With DFT-r2SCAN, we obtain for Sr(La) in Ba2LaTaO6 (#148) (1 in 4) a lattice parameter along the a axis of 6.166 Å, a c-axis lattice parameter of 14.80 Å, a mean distance between the dopant and its 6 nearest neighbours of 2.431 Å and a per-atom volume change ΔV/V0 of 0.237 %.
With DFT-PBEsol, we obtain for AgPSe (#62) a formation energy of -0.03 eV per atom.
Calculations on a nanosheet of AsS2 (#5) (2 layers) with optB86b-vdW (remark: doubtful: the cells may differ in a second way, such as a distortion that only some of them made, so their differences needn't come from the stated change) yield an ionization potential (IP) of 5.73 eV.
With DFT-r2SCAN, we obtain for Heusler ScPd2Sn a density of states N(E) averaged over approximately EF ± 0.4 eV of 0.453 states/eV per atom.
With r2SCAN+rVV10, we obtain for Sb(Pb) in Pb2Sn3HgTe6 (#2) (1 in 6) a density of states N(E) averaged over approximately EF ± 0.4 eV of 0.232 states/eV per atom.
Calculations on Al4Ga2AsP5 (P1) with DFT-PBEsol yield a lowest photon energy hν with α ≥ 10 μm⁻¹ of 2.778 eV, a reflectance (589 nm) of 32.28 %, a real refractive index (589 nm) of 3.631, an extinction coefficient κ (λ = 589 nm) of 0.003, a real refractive index (193 nm) of 1.193 and an extinction coefficient κ (λ = 193 nm) of 2.727.
Calculations on Cu substituting for Zn (site 3 of 3) in CdZn6O7 (Imm2) (1 in 12) with r2SCAN+D4 yield a ΔE_sub of 2.48 eV.
With DFT-PBEsol, we obtain for K2AgVSe4(100) surface (#70) (4.4 Å film) an EA of 3.83 eV.
With optB88-vdW, we obtain for Ge(Al) (site 1 of 2) in MgZr12Al3 (#123) (1 in 6) a density of states N(E) averaged over approximately EF ± 0.4 eV of 0.950 states/eV per atom.
Calculations on F(O) (site 3 of 3) in Rb2LiAsO4 (#36) (1 in 24) with DFT-HSE06 yield a ΔE_sub of 0.19 eV.
Calculations on CoC6N6H8O2 (#12) with vdW-DF2 (remark: doubtful) yield a computed widest band gap in the vicinity of the Fermi level of 1.248 eV.
Calculations on O(C) (site 3 of 3) in Ti3V3C5N (#123) (1 in 20) with DFT-r2SCAN (remark: doubtful: the cells may be in different spin or electronic states, so their differences needn't come from the stated change) yield a ΔE_sub of -4.29 eV.
With r2SCAN+rVV10, we obtain for SnBiSbTe4 (#10) a lattice parameter along the a axis of 7.592 Å, a cell length b of 4.370 Å, a c-axis lattice parameter of 14.30 Å, a density of 6.822 g/cm3, an avg. NN distance rNN of 3.061 Å and a lattice parameter β (conventional cell) of 100.1 deg.
Calculations on Se substituting for Bi in Y4Sb3Bi (Pm-3m) (1 in 4) with DFT-HSE06 yield a computed HOMO-LUMO energy gap ΔEHL of 0.000 eV.
Calculations on neutral C(N) (site 3 of 3) in Hf4ZrC2N3 (#107) (50-atom cell) with r2SCAN+SOC yield a density of states N(E) averaged over approximately EF ± 0.4 eV of 0.234 states/eV per atom.
Calculations on Zn(Ga) (next to 12 Fe and 2 Ga) in Fe13Ga3 (#38) (1 in 6) with PET-OMat-S (machine-learned potential) yield a ΔE_sub of 0.53 eV.
Calculations on MgGaAlSe2Te2 (P1) with PET-OMat-S (machine-learned potential) yield a polycrystalline shear modulus in the Voigt-Reuss-Hill approximation of 16.62 GPa, a Young's modulus E in the Hill approximation of 41.79 GPa and a Poisson's ratio (Voigt–Reuss–Hill average) of 0.257.
Calculations on neutral As(Te) in Cu3AsTe4 (#121) (32-atom cell) with HSE12s yield a density of states N(E) averaged over approximately EF ± 0.4 eV of 0.245 states/eV per atom.
With r2SCAN+SOC, we obtain for Hf2PdSi2(100) surface (#71) (5.7 Å film) (remark: doubtful: it includes the strain energy of another functional's geometry) a surface energy per unit area of 2.28 J m-2.
With DFT-r2SCAN, we obtain for the (101) surface of HfPd4Zn5 (P4/mmm) (6.0 Å film) a surface energy per unit area of 1.67 J m-2.
With SOGGA, we obtain for Ta4GaB(101) surface (#124) (9.6 Å film) an E_vac − EF of 3.87 eV.
With HISS, we obtain for ZrAuIn(11-20) surface (#186) (4.6 Å film) a density of states N(E) averaged over approximately EF ± 0.2 eV of 0.651 states/eV per atom.
With DFT-r2SCAN, we obtain for a slab model of the (10-10) surface of LiTl2TiCl6 (about 12 Å thick (on the ordered crystal's own axes), with F for the outermost Cl) (remark: doubtful: the result may have an error that comes from the set-up or the analysis) a highest spin moment of any atom of 0.708 μB.
Calculations on In(Cr) in CrMnO4 (#63) (1 in 6) with HSEsol (remark: not the ground state; doubtful: the cell's symmetry or starting geometry may have kept it from a lower structure) yield a computed widest band gap in the vicinity of the Fermi level of 1.396 eV and a computed HOMO-LUMO energy gap ΔEHL of 1.396 eV.
Calculations on Hf6CuZn5 (#71) with DFT-PBEsol yield a bulk elastic modulus of 129 GPa.
With DFT-PBEsol, we obtain for CaYZn10 (#47) a density of states N(E) averaged over approximately EF ± 0.4 eV of 0.323 states/eV per atom.
With DFT-r2SCAN, we obtain for Ti4Fe5Al(110) surface (#123) (6.2 Å film) (remark: doubtful) an E_vac − EF of 4.54 eV.
Calculations on a nanosheet of MoSSe (#51) (2 layers) with HLE17 yield an ionization potential (IP) of 6.77 eV.
Calculations on YFe4Ni8 (#12) with DFT-r2SCAN yield a density of states N(E) averaged over approximately EF ± 0.4 eV of 0.788 states/eV per atom, a spin polarization ratio near the Fermi energy of -57.85 % and a highest spin moment of any atom of 2.900 μB.
With DFT-r2SCAN, we obtain for the (010) surface of Cd2Hg2STe3 (Cm) (6.7 Å film) an EA of 4.13 eV.
With DFT-r2SCAN, we obtain for neutral Hf(Zr) (site 3 of 3) in Hf3Zr3CN5 (#25) (24-atom cell, from the pure elements) a defect formation enthalpy ΔHf of 0.14 eV.
Calculations on neutral Ti(Al) (site 2 of 2) in Al4TiGeO10 (#38) (48-atom cell, from the pure elements) with SevenNet-l3i5+D3(BJ) (machine-learned potential) yield a defect formation enthalpy ΔHf of 0.33 eV.